DFT results

| Formula | Symmetry | Case | Theory | Remark | Result |
|---|---|---|---|---|---|
| hexagonal ordered W<sub>0.5</sub>Mo<sub>0.5</sub>Te<sub>2</sub> | P-6m2 | +3% biaxial strain parallel to (0001) | DFT-LDA | - | energy relative to the unstrained cell 22.82 meV/atom; mean in-plane stress, positive in tension 4.836 GPa |
| orthorhombic In<sub>3</sub>PAsSb | Imm2 | - | B3LYP | doubtful: the run may have ended in a false, metastable or unconverged electronic or spin state | computed band gap 0.30 eV |
| orthorhombic MnAgKO<sub>2</sub> | Ama2 | - | PBE+U | - | lattice constant a 7.018 Å; lattice constant b 10.16 Å; lattice constant c 9.497 Å |
| monoclinic ordered W<sub>0.75</sub>Mo<sub>0.25</sub>SSe | Cm | +1.6% biaxial strain parallel to (100) | PBE+D3(BJ) | - | longest distance from S to its first shell of neighbours 2.418 Å; strain normal to the (100) plane -0.576 % |
| tetragonal ordered Ge<sub>0.5</sub>Si<sub>0.5</sub>O<sub>2</sub> | I-4 | -1.2% biaxial strain parallel to (110) | r2SCAN meta-GGA | - | energy relative to the unstrained cell 1.323 meV/atom; mean in-plane stress, positive in tension -0.949 GPa |
| Al4P2AsSb | Pmm2 | -1% biaxial strain in the (010) plane | DFT (PBEsol) | - | mean electron effective mass 0.26 m_e |
| tetragonal Ti<sub>2</sub>PbSrO<sub>6</sub> | P4/mmm | -2% biaxial strain parallel to (001) | DFT-LDA | - | hole mass (harmonic mean over directions) 0.717 m_e; energy relative to the unstrained cell 13.23 meV/atom; mean in-plane stress, positive in tension -9.175 GPa |
| trigonal WSSe | P-3m1 | - | DFT-LDA | - | formation energy -0.88 eV/atom |